Calculated properties

crystal; symmetry; case; theory; result
SrRhSb(1 0 0) surface; P2_1/c; outermost layer Sr, subsurface Sb; r2SCAN+rVV10; vertical relaxation of surface strontium (negative towards the centre of the slab) -0.07 Å
Ba(NO3)Cl; Pnma; (001) surface, ending in Cl over Ba; r2SCAN; vertical relaxation of surface chlorine (negative towards the centre of the slab) 0.05 Å
CsP7(0 1 0) surface; Pbcm; outermost layer P, subsurface 2 P; r2SCAN+rVV10; vertical relaxation of surface phosphorus (negative towards the centre of the slab) 0.11 Å
Ba3MoN3(0001) surface; P6_3/m; outermost layer Ba3MoN3, subsurface Ba3MoN3; r2SCAN+rVV10; "vertical relaxation of surface barium (negative towards the centre of the slab) -0.03 Å; vertical relaxation of surface molybdenum (negative towards the centre of the slab) -0.03 Å; vertical relaxation of surface nitrogen (negative towards the centre of the slab) -0.14 Å"
BiGeTe3; P-31m; (0001) surface, ending in 3 Te over Ge; r2SCAN+rVV10; vertical relaxation of surface tellurium (negative towards the centre of the slab) 0.01 Å
Ba3Ga2N4(1 1 1) surface; Pnna; outermost layer Ba, subsurface Ga and N; r2SCAN; vertical relaxation of surface barium (negative towards the centre of the slab) -0.07 Å
Y10NiAl3(10-10) surface; P6_3/mmc; outermost layer half a plane of Y, subsurface Y; r2SCAN; vertical relaxation of surface yttrium (negative towards the centre of the slab) -0.01 Å
Ba4SrCa4(1 0 0) surface; I4/mmm; outermost layer Ba, subsurface 2 Ca; r2SCAN; vertical relaxation of surface barium (negative towards the centre of the slab) 0.24 Å
Sr2YTaO6; P21/c; (010) surface, ending in O over O and SrO; r2SCAN; vertical relaxation of surface oxygen (negative towards the centre of the slab) -0.36 Å
GeAsTe3(10-12) surface; P-31m; outermost layer Te, subsurface Te, GeAs, Te and Te; r2SCAN+rVV10; vertical relaxation of surface tellurium (negative towards the centre of the slab) -0.07 Å
In6IrO12(0001) surface; R-3; outermost layer 3 O, subsurface 3 O and 3 In; r2SCAN; vertical relaxation of surface oxygen (negative towards the centre of the slab) -0.08 Å
CaRh2B2(1 1 1) surface; Fddd; outermost layer Ca, subsurface B; r2SCAN; vertical relaxation of surface calcium (negative towards the centre of the slab) -0.05 Å
YNiAl2(0 0 1) surface; Cmcm; outermost layer Al, subsurface YNi; r2SCAN; vertical relaxation of surface aluminum (negative towards the centre of the slab) -0.12 Å
BaNiZrS3(0 0 1) surface; Cmcm; outermost layer half a plane of BaNiS, subsurface S; r2SCAN; "vertical relaxation of surface barium (negative towards the centre of the slab) -0.38 Å; vertical relaxation of surface sulfur (negative towards the centre of the slab) 0.18 Å; vertical relaxation of surface nickel (negative towards the centre of the slab) -0.28 Å"
CdSc2Se4(1 1 0) surface; Fd-3m; outermost layer half a plane of Sc, subsurface Se; r2SCAN+rVV10; vertical relaxation of surface scandium (negative towards the centre of the slab) -0.26 Å
vanadium aluminum carbide MAX phase(10-11) surface; -; outermost layer half a plane of C, subsurface Al; r2SCAN; vertical relaxation of surface carbon (negative towards the centre of the slab) -0.15 Å